crystal; space group; case; method; formation energy [eV/atom]; experimental value
osmium gallium arsenide OsGa₂As₆; P1̄; -; DFT (r2SCAN); -0.14; -
marcasite-type manganese diantimonide; -; -; r2SCAN+rVV10; -0.12; -
tantalum niobium nitride TaNbN₃; Pnma; -; DFT (r2SCAN); -1.19; -
SiHTe; P6₄; -; DFT (r2SCAN); -0.03; -
barium lanthanum manganese hydride BaLaMnH₆; P4/nmm; -; DFT (PBE); -0.47; -
calcium fluoride (CaF₂); P4₂/mnm; no spin; DFT (r2SCAN); -4.16; CaF2 (fluorite, Fm-3m): formation enthalpy -1228 kJ/mol (298.15 K)
Ca₄LaSbTe₄; Immm; -; DFT (PBEsol); -1.54; -
Na₂SiSe₃; C2; -; DFT (r2SCAN); -0.97; -
Tl4WO5; F-43m; -; DFT (r2SCAN); -1.34; -
KFe₄Sb₁₂ skutterudite; -; -; DFT (r2SCAN); -0.03; -
beryllium fluoride (BeF₂); I4̄2d; -; hybrid DFT (HSE06); -3.42; BeF2 (phase not stated): formation enthalpy -1026.8 kJ/mol (298 K)
LuRh3In2; P-3m1; -; DFT (r2SCAN); -0.76; -
ordered Cs₀.₅K₀.₅Te; Fm3̄m; -; DFT (PBE); -0.55; -
CsHgSbSe₃; Cmc2₁; -; r2SCAN+rVV10; -0.63; -
Hg2SnSe4; I-4; -; HSEsol; -0.36; -
Zr₆BeGa₃ intermetallic; Amm2; -; DFT (r2SCAN); -0.46; -
Cs₂HgSn intermetallic; P3₁21; -; DFT (r2SCAN); -0.29; -
sodium chromium selenide NaCrSe; P4/nmm; -; DFT (r2SCAN); -0.73; -
AgSn₂SbTe₄; R3̄m; -; DFT (r2SCAN); -0.17; -
cobalt nickel phosphide CoNiP; P4/nmm; -; DFT (r2SCAN); -0.43; -
MnSbO₄; Cmmm; -; r2SCAN+rVV10; -1.85; -
strontium zirconium selenide (SrZrSe₃); R3̄; -; r2SCAN+rVV10; -1.83; -
Y₂Cu₉Al₈ intermetallic; R3̄m; -; DFT (PBE); -0.35; -
cesium titanium vanadium chloride Cs₂TiVCl₆; P3̄m1; -; r2SCAN+U+rVV10; -2.03; -